Calculated properties

- triclinic AlK3As2 (P-1, triclinic), C_As center, 2i site at (0.37, 0.28, 0.65), under the growth conditions most favorable for the defect: r2SCAN+rVV10 with HSE06 band edges (remark: further charges may be stable) energy of formation for net charge +3 with the electron chemical potential at the VBM 2.27 eV, energy of formation for net charge +2 with the electron chemical potential at the VBM 1.86 eV, energy of formation for net charge +1 with the electron chemical potential at the VBM 2.41 eV, energy of formation for net charge 0 with the electron chemical potential at the VBM 2.80 eV, energy of formation for net charge -1 with the electron chemical potential at the VBM 3.98 eV
- NiAs-type NbS (P63/mmc), (10-11) surface, ending in half a plane of Nb over S: r2SCAN E_surf 0.97 J/m2